Simulation summary

Task: estimate the LAK on r²SCAN geometries result for an O vacancy holding one H (charge 0; as H on metal; the missing O was bonded to 2 Ga and 1 Zn; nearest metals Zn at 1.8 Å, Ga at 2.0 Å, Ga at 2.8 Å, Ga at 3.7 Å and Ga at 4.0 Å) in amorphous InGaZnO4 of low density (5.24 g/cm³) (remark: not checked against measurements; a learned potential made the glass; this form is never the stable one in HSE06).
Answer: standard deviation of the whole ESR pattern from In, Ga and H hyperfine splittings 673.5 mT, standard deviation of the whole ESR pattern from In, Ga and H hyperfine splittings (without the nucleus that adds most) 12.0 mT and participation ratio of the spin (as a share of a cell of about 170 atoms) 0.024

Task: estimate the HSE06 on r²SCAN geometries result for an O vacancy holding one H (charge 0; as H on metal; the missing O was bonded to 2 In and 1 Ga; nearest metals Ga at 2.0 Å, In at 2.1 Å, In at 2.2 Å, In at 3.2 Å and Zn at 3.3 Å) in amorphous In-Ga-Zn oxide (In:Ga:Zn = 1:2:1) (remark: not checked against measurements; a learned potential made the glass; it may ionize in a larger cell; this form is never the stable one in HSE06).
Answer: standard deviation of the whole ESR pattern from In, Ga and H hyperfine splittings 426.3 mT, standard deviation of the whole ESR pattern from In, Ga and H hyperfine splittings (without the nucleus that adds most) 117.4 mT and participation ratio of the spin (as a share of a cell of about 170 atoms) 0.041